[r²SCAN] Ru replacing Si at the (011) twin boundary in C54-phase TiSi2, substituting for Si 1.1 Å from the boundary plane, one solute atom per 1.13 nm², with a the shortest axis and c the longest (remark: not checked against measurements): ΔE_seg from a substitutional site in bulk TiSi2 (negative = attractive) = -0.61 eV